formula & space group & method & result \\
\hline
Hf4Ir3Cu & I4/mmm & r²SCAN & DOS at the Fermi level 0.54 per eV per atom \\
VPd5Pt2 & Pbam & r²SCAN & density of states at the Fermi level with spin-orbit coupling 0.96 per eV per atom \\
Ru-Rh-Ga compound RuRhGa$_{2}$ & Fm-3m, No. 225 & r²SCAN & interband contribution to ε$_{2}$ at 3 eV 8.8; interband contribution to ε$_{2}$ at 5 eV 5.2 \\
copper cobalt manganese oxide (CuCoMnO$_{4}$) & C222$_{1}$, No. 20 & r2SCAN+U & 2p-projected electron count per O site in the occupied bands 5.1; normalized first moment of the occupied O 2p projected density of states about the VBM -3.75 eV \\